Computed values

optB88-vdW//rev-vdW-DF2 predicts that the reaction Si2Cl6* → 2 SiCl3* on Si-terminated CoSi2(111) precovered with 2.7 (EtCp) per nm² (1.49 nm² cell) (remark: the same calculation in rev-vdW-DF2 missed its lab check on clean surfaces' barriers; only an estimate, as no saddle converged) has an E_TS − E_IS, with the adsorbed reactant as initial state of 2.55 eV and an E_TS relative to the gas-phase reactant of 1.93 eV. r2SCAN-D4//ωB97X-D3(BJ) predicts that the gas-phase protolysis SiH(CH3)2(OCH3) + CH3OH → SiH(CH3)(OCH3)2 + CH4 (remark: the same calculation in ωB97M-V missed its lab check on activation energies) has a ΔH‡(298 K) relative to separated reactants on the singlet surface of 139.5 kJ mol⁻¹. rev-vdW-DF2 predicts that the band of the Si-N stretch of NH2 bonded to Si (mixed with the motion of the slab's own bonds; 6 modes per cell) at the reacting site after the step N-H* + MoF6 → N-MoF5* + HF on β-Si3N4(0001) functionalized with NH2 at 6.0/nm² and NH at 6.0/nm² (A_cell = 1.5 nm²) (remark: such values missed their lab check in r2SCAN+rVV10; other bonds also changed, which the equation doesn't show; the product may have lower forms) has an intensity-weighted average harmonic wavenumber of 842 cm⁻¹. PBE0-D3(BJ)/SMD//B3LYP-D4 predicts that reaction of aqueous HF2⁻ with the B(NH2)2–NHB(NH2)2 cluster (BN model) breaking the B–N bond (associative pathway, 3 additional explicit waters, etchant concentration 1 mol/L) (remark: this method missed its lab check) has a Gibbs energy change ΔG for forming the prereaction complex from the separated reactants at 25 °C of 29.7 kJ mol⁻¹, a G_rel of the 1st TS (forming B–F bond, 25 °C, zero at separated reactants) of 64.3 kJ mol⁻¹, a Gibbs free energy at 25 °C of adduct intermediate Int1 referenced to the infinitely separated reactants of 2.8 kJ mol⁻¹, a free energy of intermediate 2 (an adduct) with respect to the isolated reactants at 25 °C of 51.1 kJ mol⁻¹, a Gibbs energy of the third reaction intermediate (adduct) minus the summed Gibbs energies of the individual reactants at 25 °C of 31.3 kJ mol⁻¹ and a G(TS4) − G(separated reactants) for B-N cleavage at 25 °C of 48.6 kJ mol⁻¹. DFT-PBEsol predicts that the band of the antisymmetric Si-O stretch of O bonded to two Si (one mode per cell) at the reacting site before the step O-SiMe3* + AlMe2(OiPr) → O-AlMe(OiPr)* + SiMe4 (earlier: SiMe3(NMe2) binds at O-H and loses NMe2 as HNMe2) on α-cristobalite SiO2(101) with 4.9 single silanols per nm² (1.6 nm² cell) (remark: not checked against measurements) has an IR intensity per cell with the field normal to the surface of 330 km/mol. ωB97M-V/SMD//B3LYP-D4 predicts that the first transition state in the aqueous cleavage of the Si-O bond of Si(OH)2F-OH by H2F3⁻ (3 further explicit waters, etchant at 1 mol/L, associative path; at this point: Si-F forms) has a WBI(Si–O_leaving) of 0.75, an IAO atomic charge at the Si centre of 1.96 e, a leaving O atom charge (IAO) of -0.91 e and a Wiberg bond order (WBO) of the forming silicon–fluorine bond of 0.20. r2SCAN+rVV10 gives InMe3 adsorbed on bare Si(111), with adatoms and rest atoms (2×2) (adsorbed without dissociation, 0.65/nm²) (remark: at best metastable, as a reacted form is lower in r2SCAN+rVV10) a deformation energy of the surface of 0.06 eV, an adsorbate distortion energy of 0.20 eV, an interaction energy (E_int) of the distorted fragments, adsorbate and surface of -1.33 eV and a nonlocal dispersion contribution to the adsorption energy of -0.33 eV. r2SCAN+rVV10 predicts that Nb on W's site beside F on S's site in free-standing monolayer 2H-WS2 has a favored charge state with the Fermi energy at the gap centre of 0.00 e. rev-vdW-DF2 predicts that bilayer MoSSe with the S–S interface (Se–Mo–S/S–Mo–Se) and AbA BcB stacking (8 GPa pressure applied perpendicular to the layers, first letter is the lowest site, anion sites in capitals) (remark: not checked against measurements) has an E_v vs. top-surface vacuum level of -4.429 eV and an E_CBM − E_vac (top side) of -4.091 eV. r2SCAN with semicore states gives an In atom (bonded to 6 O at 2.16 to 2.30 Å) in amorphous mixed oxide of indium, gallium and zinc in the atomic proportions 5:1:3 (quenched sample no. 6, free of defects) (remark: such values missed their lab check, which had only other elements; a learned potential made the glass) a ¹¹⁵In C_Q of -158 MHz. DFT (r2SCAN) gives a Zn atom (bonded to 4 O; 3.72 Å from the defect) at an O vacancy with one H 3.7 Å away (charge -1; as H on metal; the missing O was bonded to 1 In and 2 Zn; the metals nearest to the vacant site are Zn at 1.7 Å, In at 1.8 Å, Zn at 1.8 Å, Zn at 3.0 Å and In at 3.4 Å) in amorphous ternary oxide containing indium and zinc in a mole ratio of 2 to 1 (remark: such values missed their lab check; a learned potential made the glass; it may ionize in a larger cell; metals trap two of the electrons, and in HSE06 such forms are almost never as stable as charge +1) a QCC C_Q for Zn-67 of 20.1 MHz and a η_Q of 0.34. r2SCAN ΔSCF on r2SCAN+rVV10 geometries predicts that a surface Hf atom (bonded to 6 O, and to N of the adsorbate; 1.8 Å below the adsorbate-free surface's top heavy atom) beside intact adsorbed SiH3(NEt2) on OH-terminated m-HfO2(-111) (terminal OH: 2.3 nm⁻², bridging OH: 2.3 nm⁻²) (coverage = 0.76/nm2) (remark: its lab check passed, but had no case like this; less sure for a transition metal in a compound) has a ΔBE(Hf 4f7/2) vs. the substrate peak of 0.09 eV, an initial-state contribution to the Hf 4f7/2 core-level shift relative to the substrate peak of 0.08 eV and a final-state component of the Hf 4f7/2 CLS (referenced to the substrate line) of 0.01 eV.